HSE03 run on rhombohedral NiGeO₃ (R-3, no. 148), (11-20) slab, 4.9 Å thick film finished: electron affinity = 4.77 eV
rev-vdW-DF2 run on rhombohedral ordered GaSe₀.₅S₀.₅ (R3m, no. 160), isolated sheet, 1 layer thick (remark: doubtful) finished: electron affinity = 3.98 eV
DFT-r2SCAN run on monoclinic ordered Hg₀.₇₅Zn₀.₂₅S (Cm, no. 8), (010) slab, 8.1 Å thick film finished: electron affinity = 4.63 eV
DFT-r2SCAN run on CdZn3Te4 (Cm), (010) surface, 8.7 Å film finished: electron affinity = 3.31 eV
DFT-r2SCAN run on trigonal Ca₃N₂ (P-3m1, no. 164), (11-20) slab, 5.8 Å thick film finished: electron affinity = 2.16 eV
DFT-PBEsol run on tetragonal RuCs₄O₄ (I4/m, no. 87), (001) slab, 11.8 Å thick film (remark: not the ground state) finished: electron affinity = 1.58 eV
DFT-PBEsol run on tetragonal ordered Ba₀.₅Sr₀.₅ZrO₃ (I-42m, no. 121), (100) slab, 5.8 Å thick film finished: electron affinity = 1.37 eV
DFT-PBEsol run on monoclinic ordered Ge₀.₄Si₀.₆ (C2/c, no. 15), (100) slab, H-terminated 8.7 Å slab finished: electron affinity = 3.49 eV